Relaxed structures from a DFT study of these cases:
- interstitial C in Ta2N (P-31m)
- a neutral N vacancy in Ta2N (P-31m); the lowest of the inequivalent N sites
- C trapped at a vacancy of N in Ta2N (P-31m); the lowest of the inequivalent N sites
- a neutral Ta vacancy in Ta2N (P-31m)
- C trapped at a vacancy of Ta in Ta2N (P-31m)
- C migration by the interstitial mechanism in Ta2N (P-31m); at rest C takes a site of N and pushes that atom out

They can include metastable forms, forms that only their symmetry keeps from distorting, and reference structures, such as a clean host or a free molecule. Many lattices were held, and may come from another functional. Learned potentials proposed many of the starting structures, and made any amorphous part.

A supercell (1 C, 35 N and 72 Ta atoms), relaxed in r2SCAN:
108
Lattice="-5.2978 9.176 4.9367 5.2978 9.176 -4.9367 -10.5956 0 -4.9367" pbc="T T T"
Ta -6.183 7.648 -8.656
Ta -3.533 9.174 -8.658
Ta -6.182 10.706 -8.656
N -5.298 6.118 -7.405
N -2.649 7.646 -7.405
Ta -7.064 6.12 -6.152
Ta -4.415 7.647 -6.154
Ta -7.063 9.178 -6.153
Ta -1.766 9.175 -6.154
Ta -4.414 10.705 -6.152
Ta -7.063 12.234 -6.153
N -7.946 4.589 -4.936
N -2.649 4.589 -4.936
N -5.298 9.175 -4.936
N -0.001 9.175 -4.937
N 5.295 9.177 -4.935
N -7.948 13.761 -4.934
N -2.65 13.762 -4.936
Ta -6.179 1.529 -3.719
Ta -8.828 3.054 -3.722
Ta -3.53 3.058 -3.719
Ta -11.479 4.584 -3.721
Ta -6.179 4.586 -3.721
Ta -0.882 4.589 -3.721
Ta -8.823 6.112 -3.715
Ta -3.532 6.117 -3.719
Ta 1.766 6.119 -3.721
Ta -11.481 7.627 -3.724
Ta -6.181 7.644 -3.721
Ta -0.884 7.647 -3.719
Ta -8.829 9.174 -3.72
Ta -3.533 9.175 -3.719
Ta 1.764 9.177 -3.719
Ta -11.476 10.707 -3.721
Ta -6.182 10.703 -3.719
Ta -0.886 10.705 -3.721
Ta -8.831 12.233 -3.72
Ta -3.535 12.233 -3.721
Ta 1.764 12.234 -3.72
Ta -11.477 13.768 -3.722
Ta -6.183 13.761 -3.719
Ta -0.892 13.759 -3.715
Ta -8.829 15.293 -3.72
Ta -3.537 15.293 -3.722
Ta -6.182 16.823 -3.721
N -7.946 1.528 -2.468
N -2.648 1.528 -2.468
N -10.594 3.056 -2.468
N -5.298 3.058 -2.468
N -0.001 3.061 -2.467
N -10.59 6.113 -2.468
N -5.297 6.117 -2.468
N -0.001 6.118 -2.468
N -7.944 7.646 -2.468
N -2.649 7.646 -2.468
N 2.648 7.647 -2.468
N -7.949 10.704 -2.468
N -2.65 10.704 -2.468
N 2.648 10.706 -2.468
N -10.595 12.237 -2.468
N -5.3 12.234 -2.468
N -0.003 12.232 -2.468
N -5.299 15.293 -2.468
N -0.008 15.289 -2.468
N -2.652 16.822 -2.469
Ta -4.415 1.527 -1.217
Ta -7.062 3.057 -1.215
Ta -1.766 3.057 -1.217
Ta -9.706 4.584 -1.221
Ta -4.415 4.585 -1.217
Ta 0.88 4.592 -1.214
Ta -12.346 6.127 -1.212
Ta -7.06 6.117 -1.214
Ta -1.768 6.117 -1.216
Ta -9.71 7.648 -1.215
Ta -4.415 7.647 -1.216
Ta 0.884 7.648 -1.217
Ta -12.379 9.184 -1.212
Ta -7.065 9.176 -1.217
Ta -1.766 9.175 -1.215
Ta -9.714 10.707 -1.216
Ta -4.418 10.705 -1.217
Ta 0.883 10.706 -1.217
Ta -12.362 12.243 -1.221
Ta -7.067 12.235 -1.217
Ta -1.769 12.23 -1.214
Ta -9.714 13.765 -1.215
Ta -4.417 13.762 -1.215
Ta 0.882 13.76 -1.215
Ta -7.065 15.293 -1.217
Ta -1.775 15.288 -1.221
Ta -4.416 16.82 -1.215
N -2.649 4.585 -0.001
N -10.594 9.177 0.002
N -5.301 9.176 -0.002
N 0.001 9.177 -0.001
N -2.651 13.764 0
Ta -3.549 6.128 1.213
Ta -6.185 7.648 1.215
Ta -8.829 9.176 1.217
Ta -3.515 9.184 1.213
Ta -6.181 10.706 1.217
Ta -3.532 12.243 1.222
C -2.65 7.646 2.468
N -2.649 10.713 2.469
Ta -4.414 7.627 3.724
Ta -7.065 9.174 3.72
Ta -4.418 10.707 3.722

A supercell (1 C, 36 N and 71 Ta atoms), relaxed in r2SCAN:
108
Lattice="-5.2978 9.176 4.9367 5.2978 9.176 -4.9367 -10.5956 0 -4.9367" pbc="T T T"
N -5.305 9.195 -9.856
Ta -6.16 7.656 -8.704
Ta -3.553 9.138 -8.674
Ta -6.191 10.734 -8.646
N -5.285 6.117 -7.397
N -7.917 7.65 -7.431
N -7.944 10.719 -7.4
N -2.672 10.693 -7.412
N -2.648 7.657 -7.285
Ta -7.059 6.115 -6.17
Ta -7.058 9.178 -6.159
Ta -7.069 12.259 -6.151
Ta -4.421 7.631 -6.116
Ta -1.769 9.198 -6.125
Ta -4.423 10.718 -6.141
N -7.961 13.804 -4.96
C -7.997 16.792 -4.963
N -7.942 4.588 -4.947
N -2.648 4.574 -4.922
N -5.308 9.182 -4.927
N 0.003 9.181 -4.927
Ta -11.431 7.626 -3.791
Ta -6.193 1.529 -3.728
Ta -3.533 3.041 -3.718
Ta -8.833 3.059 -3.716
Ta -11.48 4.589 -3.739
Ta -6.18 4.588 -3.73
Ta -0.879 4.573 -3.706
Ta -8.816 6.114 -3.72
Ta -3.534 6.113 -3.719
Ta 1.763 6.111 -3.728
Ta -6.19 7.649 -3.714
Ta -0.885 7.647 -3.716
Ta -8.824 9.182 -3.722
Ta -3.541 9.181 -3.713
Ta 1.776 9.18 -3.72
Ta -11.476 10.719 -3.734
Ta -6.191 10.715 -3.718
Ta -0.887 10.708 -3.711
Ta -8.835 12.244 -3.73
Ta -3.54 12.233 -3.725
Ta 1.758 12.239 -3.726
Ta -0.897 13.727 -3.736
Ta -11.455 13.784 -3.732
Ta -6.181 13.772 -3.735
Ta -8.778 15.314 -3.671
Ta -3.531 15.297 -3.712
Ta -6.186 16.842 -3.655
N -10.602 3.07 -2.463
N -5.299 3.058 -2.472
N -10.582 6.11 -2.491
N -5.305 6.112 -2.475
N -0.006 6.117 -2.466
N -7.951 7.649 -2.461
N -2.648 7.647 -2.475
N -7.957 10.713 -2.464
N -2.656 10.709 -2.466
N -10.595 12.234 -2.472
N -5.306 12.239 -2.471
N -0.001 12.229 -2.461
N -5.288 15.291 -2.452
N -0.032 15.284 -2.482
Ta -12.417 6.173 -1.29
Ta -12.399 9.094 -1.256
Ta -4.412 1.528 -1.215
Ta -7.073 3.061 -1.236
Ta -1.769 3.052 -1.22
Ta -9.724 4.59 -1.221
Ta -4.43 4.59 -1.204
Ta 0.882 4.583 -1.214
Ta -7.065 6.115 -1.211
Ta -1.768 6.13 -1.203
Ta -9.719 7.638 -1.213
Ta -4.418 7.646 -1.237
Ta 0.899 7.653 -1.244
Ta -7.072 9.175 -1.21
Ta -1.759 9.178 -1.227
Ta -9.729 10.694 -1.213
Ta -4.42 10.706 -1.219
Ta 0.896 10.715 -1.217
Ta -12.36 12.221 -1.222
Ta -7.062 12.228 -1.212
Ta -1.773 12.228 -1.208
Ta -9.711 13.747 -1.204
Ta -4.4 13.76 -1.224
Ta 0.847 13.798 -1.245
Ta -7.042 15.28 -1.178
Ta -1.742 15.291 -1.234
Ta -4.395 16.817 -1.193
N -7.956 4.581 -0.009
N -2.663 4.598 -0.003
N -10.617 9.158 0.009
N -5.295 9.162 -0.013
N 0.021 9.185 -0.022
N -2.648 13.761 0.008
Ta -6.164 7.589 1.205
Ta -3.489 9.15 1.171
Ta -8.827 9.16 1.225
Ta -6.164 10.669 1.233
Ta -3.53 12.23 1.232
Ta -3.553 6.119 1.281
N -2.595 7.669 2.306
N -7.931 7.651 2.479
N -7.944 10.688 2.471
N -2.653 10.689 2.47
N -5.292 12.216 2.479
Ta -7.031 9.16 3.739
Ta -4.423 10.676 3.736

A supercell (1 C, 36 N and 71 Ta atoms), relaxed in r2SCAN:
108
Lattice="-5.2978 9.176 4.9367 5.2978 9.176 -4.9367 -10.5956 0 -4.9367" pbc="T T T"
Ta -6.144 7.64 -8.687
Ta -3.552 9.162 -8.705
Ta -6.197 10.721 -8.641
N -2.654 7.635 -7.395
N -7.916 7.662 -7.416
N -2.667 10.681 -7.43
N -5.312 12.236 -7.399
N -5.31 6.127 -7.298
Ta -1.769 9.169 -6.169
Ta -4.419 10.704 -6.158
Ta -7.089 12.26 -6.152
Ta -7.078 6.135 -6.123
Ta -4.401 7.65 -6.113
Ta -7.067 9.191 -6.145
N -8 13.817 -4.965
N -7.951 4.59 -4.926
N -2.637 4.583 -4.922
N -5.299 9.19 -4.925
N -0.002 9.173 -4.946
N 5.289 9.174 -4.935
N -10.571 15.28 -4.941
Ta -0.896 13.707 -3.793
Ta -6.171 1.529 -3.726
Ta -8.837 3.047 -3.721
Ta -3.522 3.051 -3.708
Ta -11.48 4.592 -3.729
Ta -6.179 4.593 -3.714
Ta -0.867 4.585 -3.717
Ta -8.822 6.116 -3.705
Ta -3.529 6.122 -3.721
Ta 1.771 6.129 -3.73
Ta -11.443 7.62 -3.746
Ta -6.182 7.659 -3.712
Ta -0.882 7.651 -3.727
Ta -8.827 9.183 -3.723
Ta -3.531 9.188 -3.713
Ta 1.773 9.178 -3.719
Ta -11.484 10.713 -3.716
Ta -6.191 10.722 -3.719
Ta -0.886 10.695 -3.718
Ta -8.844 12.244 -3.739
Ta -3.545 12.233 -3.724
Ta 1.77 12.231 -3.741
Ta -11.467 13.774 -3.666
Ta -6.202 13.778 -3.729
Ta -8.869 15.283 -3.656
Ta -3.551 15.297 -3.735
Ta -6.207 16.815 -3.73
N -5.295 3.064 -2.467
N -10.589 6.114 -2.464
N -5.298 6.12 -2.472
N 0.001 6.121 -2.47
N -7.947 7.656 -2.465
N -2.642 7.652 -2.475
N -7.949 10.716 -2.472
N -2.649 10.712 -2.463
N 2.643 10.717 -2.463
N -10.603 12.23 -2.452
N -5.303 12.249 -2.468
N 0.002 12.224 -2.487
N -5.301 15.294 -2.473
N -2.639 16.814 -2.467
Ta 0.84 13.826 -1.297
Ta -1.686 15.299 -1.255
Ta -4.412 1.525 -1.217
Ta -7.079 3.049 -1.246
Ta -1.757 3.054 -1.223
Ta -9.725 4.579 -1.223
Ta -4.424 4.594 -1.202
Ta 0.881 4.592 -1.213
Ta -7.068 6.116 -1.223
Ta -1.762 6.132 -1.204
Ta -12.356 6.177 -1.244
Ta -4.413 7.65 -1.234
Ta -9.706 7.655 -1.208
Ta 0.887 7.658 -1.237
Ta -12.398 9.165 -1.223
Ta -7.064 9.182 -1.217
Ta -1.761 9.176 -1.214
Ta -9.719 10.695 -1.225
Ta -4.411 10.712 -1.21
Ta 0.89 10.716 -1.221
Ta -12.364 12.224 -1.191
Ta -7.059 12.229 -1.213
Ta -1.76 12.232 -1.208
Ta -9.705 13.743 -1.183
Ta -4.394 13.772 -1.22
Ta -7.048 15.281 -1.204
Ta -4.406 16.812 -1.22
N -7.968 4.575 -0.023
N -2.65 4.6 -0.006
N -10.59 9.176 0.009
N -5.292 9.17 -0.014
N 0.009 9.182 -0.01
N -2.618 13.781 0.008
Ta -6.175 7.601 1.176
Ta -8.823 9.171 1.232
Ta -3.484 9.151 1.208
Ta -6.157 10.678 1.231
Ta -3.516 12.244 1.231
Ta -3.543 6.146 1.272
N -5.356 6.076 2.318
C -2.671 7.671 2.481
N -7.935 10.693 2.475
N -2.66 10.708 2.48
N -5.284 12.229 2.47
Ta -7.039 9.17 3.735
Ta -4.42 10.674 3.74
